Pca2_1 HfO2 (010) slab in vacuum (2 cation layers), polar axis: c, surface substitution: one O by 2 F, substitutions per face: 2, cell area: 26 Å² by HSE06 on r²SCAN+rVV10 geometries (remark: not checked against measurements; the film left that phase as it relaxed, and what it became depends on the search) -> surface excess energy per unit area, averaged over the top and bottom surfaces and referenced to the crystal and free HF and H2O at 0 K -1.460 J/m^2, energy with respect to the bulk monoclinic (P21/c) phase and isolated HF and H2O molecules at 0 K -1127.3 meV per cation, E_sub per substitution of 2 F for one O on the pristine slab, using HF and producing H2O (negative when energetically favoured) -2.673 eV, absolute value of the vacuum-level discontinuity across the film 0.00 eV
Pca2_1 Hf0.5Zr0.5O2 (011) slab in vacuum (8 cation layers), bulk polarization along c, layer-by-layer Hf/Zr ordering, no adsorbates, face labels follow the as-cut polarization by r²SCAN+rVV10 (remark: not checked against measurements; the film left that phase as it relaxed, and what it became depends on the search) -> slab energy in excess of the bulk crystal divided by the total area of both surfaces 1.680 J/m^2, energy with respect to the bulk monoclinic (P21/c) phase 530.1 meV per cation, vacuum level of the positively polarized surface relative to the negatively polarized surface 0.00 eV
Pca2_1 ZrO2 (011) slab in vacuum (8 cation layers), polar axis ∥ c, biaxial strain ε = +3%, uncapped, P+ and P− faces as in the as-cut film by one-shot HSE06 on r²SCAN+rVV10 orbitals and geometries (remark: not checked against measurements; the film left that phase as it relaxed, and what it became depends on the search) -> surface excess energy per unit area, averaged over both sides and referenced to the equally strained crystal 1.181 J/m^2, ΔE vs. unstrained bulk m-phase (P21/c) 495.0 meV per cation